Calculated properties

We ran LAK on r2SCAN geometries on an O atom (bonded to 3 Ga; 2.32 Å from the defect) at interstitial H (charge +1; as a hydroxyl; nearest metals Ga at 2.4 Å, Ga at 2.4 Å, Ga at 2.7 Å, In at 3.1 Å and Ga at 3.1 Å) in In-Ga-Zn oxide (amorphous, 1:4:1 metal atomic ratio) (remark: such values missed their lab check; a learned potential made the glass) and found that its ¹⁷O C_Q is 4.21 MHz.
When an O vacancy near the SiO2/4H-SiC(1-100) interface (2.0 Å into the amorphous SiO2 from interface 1, at a site bonded to 2 Si) is calculated with HSE06 hybrid DFT (remark: one site in one model; the carrier is trapped on other atoms nearby), the net spin magnetic moment in charge state -1 is 1 Bohr magnetons, the shortest Si-Si distance across the vacancy in charge state -1 is 2.41 angstrom and the largest Hirshfeld-projected spin on any one atom, an C atom, charge state -1 is 0.47 Bohr magnetons.
We ran HSE06 ΔSCF on r2SCAN geometries on the Mg–Ti complex (Mg_Zr–Ti_Zr) in monoclinic zirconium(IV) oxide (#14) (charge 0, atom: O with 1 O at 1.50 Å, 1 Mg at 2.04 Å and 1 Zr at 2.22 Å, 2.0 Å from the defect) (remark: such values missed their lab check) and found that its O 1s core-level shift relative to the same site in the perfect crystal is 2.37 eV and its O 1s BE shift referenced to the mean over O sites in the pristine host is 2.12 eV.
When an O atom (bonded to 2 In and 1 Ga at 1.86 to 2.13 Å) in a-In-Ga-O (cation ratio In:Ga = 1:5) (defect-free, quenched sample 8) is calculated with r2SCAN meta-GGA (remark: such values missed their lab check; a learned potential made the glass), the ¹⁷O C_Q is 5.21 MHz and the EFG asymmetry parameter η is 0.59.
We ran r2SCAN+rVV10 on the band of the twist of CH2 bonded to C and N (mixed with the wag of CH2 bonded to C and N; the higher in wavenumber of 2 such; one mode per cell) at the reacting site before the step O-SiH2(NEt2)* + H2O → O-SiH2(OH)* + HNEt2 (earlier: SiH2(NEt2)2 binds at O-H and loses NEt2 as HNEt2) on amorphous InGaZnO4 surface with 6.9 OH groups per nm² (1.2 nm² cell) (remark: not checked against measurements; one small patch, and a learned potential made the glass) and found that its integrated IR absorption intensity per cell, polarised along the surface normal is 0.1 km/mol.
When HfO2 (polar orthorhombic, No. 29) doped with Sc and Mo on 6.25% and 3.12% of the cation sites respectively (stress-free, one quasi-random Hf29Sc2MoO64 cell, single domain, axis 1 the long one and 3 along the polarization as counted from fluorite) is calculated with DFT-LDA (remark: not checked against measurements), the e33 is -1.53 C m⁻², the e31 is -1.55 C m⁻², the e32 is -1.48 C m⁻², the e15 is -0.21 C m⁻² and the e24 is 0.73 C m⁻².
We ran r2SCAN meta-GGA on dissolved Os in hafnium diboride (#191) (rich limits set by the pure elements or spontaneous vacancies, ignoring other compounds) (remark: not checked against measurements; may not be converged with the cell's size; this route is in doubt) and found that its equilibrium interstitial diffusion activation energy Q in the Hf-rich limit, measured from its lowest-energy site is 8.58 eV and its equilibrium interstitial diffusion activation energy Q in the B-rich limit, measured from its lowest-energy site is 11.60 eV.
When an N dangling bond (backed by three Ga) near the interface of Al2SiO5 on GaN(0001) (1.1 Å into the GaN from interface 2, the N face, (000-1), of GaN against Al2SiO5, total charge +1, reaction: among the atoms of N-H + H on an anion, a step that breaks N-H and O-H and forms N-H and O-H) is calculated with r2SCAN + harmonic transition-state theory (remark: one path at one site in one model; a more direct path may be much lower; only H's modes are counted; no tunnelling; not checked against measurements), the kH/kD for the reverse reaction at 125 °C is 2.8 and the kH/kD for the reverse reaction at 400 °C is 1.9.
We ran TASK on interstitial C near the interface of amorphous Al2O3 on amorphous InGaZn4O7 (1.8 Å into the amorphous InGaZn4O7 from interface 1, bonded to 3 O at charge +4, bonded to 1 O + 2 Zn at charge 0) (remark: one site in one model; not converged with the cell's size; its depth differs with its charge; the same calculation in HSE06 missed its lab check) and found that its Hubbard U of the defect level, U_eff, with q = +3 as the middle charge state is -2.20 eV, its Hubbard U of the defect level, U_eff, with q = +2 as the middle charge state is 2.67 eV and its Hubbard U of the defect level, U_eff, with q = +1 as the middle charge state is -0.70 eV.
When gaseous Cu(hfac) (name: (hexafluoroacetylacetonato)copper) is calculated with G0W0@ωB97X-D3(BJ)//ωB97X-D3(BJ) (remark: not checked against measurements), the binding energy of occupied level 19, counted from the highest, with levels of like energy grouped is 18.6 eV, the binding energy of occupied level 20, counted from the highest, with levels of like energy grouped is 20.4 eV, the binding energy of occupied level 21, counted from the highest, with levels of like energy grouped is 21.0 eV, the binding energy of occupied level 22, counted from the highest, with levels of like energy grouped is 22.1 eV, the binding energy of occupied level 23, counted from the highest, with levels of like energy grouped is 23.7 eV and the binding energy of occupied level 24, counted from the highest, with levels of like energy grouped is 24.6 eV.
When the La–vacancy complex (La_Hf–v_O) in hafnium(IV) silicate (#141) (charge 0, spin 1/2, about Cs symmetry, nucleus: La with 7 O at 2.30 to 2.46 Å, part of the defect, 3.57 Å from the atom with the most spin) is calculated with HSE06 hybrid DFT (remark: this charge is never the stable one; the isotropic part lacks core polarization), the isotropic hyperfine constant a_iso of ¹³⁹La is 115 MHz and the lanthanum-139 axial hyperfine parameter b (with A∥ = a + 2b) is 28.6 MHz.
We ran rev-vdW-DF2 on BH2 adsorbed on Mo(321) precovered with 3.6 N(CH3)2 per nm² (1.11 nm² cell) (remark: this method missed its lab check on clean surfaces; the layer rearranges into a higher form than its reference, and a lower one may exist) and found that its ΔEf [BH3(g)/H2(g) reference] is -2.39 eV and its adsorption energy penalty vs. the clean surface (positive = weaker binding) is 0.36 eV.